Simulation summary

Formula; Space group; Case; Functional; Remark; Lowest optical phonon frequency at Γ (imaginary shown as negative) [cm⁻¹]
InGa4AlP6; Pmm2; -; PET-MAD-S 1.6 (machine-learned potential); -; 58.49
NiAgAu2In2; P3m1; -; HSE; -; 42.66
CH3N3O2Se; P-1; at 2 GPa; rVV10; -; 53.81
Co2TaAl; P4/mmm; -; PET-OMat-S (machine-learned potential); -; 137.8
Fe5BiSe4; Immm; -; GGA-PBEsol; "not the ground state; doubtful: it relaxed to a cell whose proportions differ from the given one's by over 8%"; -115.3
Ca3CuN2O; P4/mmm; -; GGA-PBEsol; -; 134.4
Ir2NbGe2; I4/mmm; -; GGA-PBEsol; -; 14.45
Sr2ReCdO6; Fm-3m; -; SevenNet-l3i5 (machine-learned potential); -; -173.8
C18H8N4O2; C2/m; at 2 GPa; r²SCAN+D3(BJ); -; 65.65
FePtAl; P6_3/mmc; -; GGA-PBEsol; -; -58.95
Be2Sn2P3Sb; C2; -; GGA-PBEsol; -; 80.92
Fe2Ni3Cu; P4/mmm; -; EAM (force field); -; 99.23